crystal, space group, functional, result
trigonal Bi3Mn4O15N, P312, r2SCAN+U+rVV10, nearest neighbours (N–O) 1.25 Å; nearest neighbours (Mn–O) 1.85 Å; nearest neighbours (Bi–O) 2.12 Å
hexagonal Cs3OAt, P63/mmc, r2SCAN+rVV10, nearest neighbours (Cs–O) 2.81 Å; nearest neighbours (Cs–At) 4.05 Å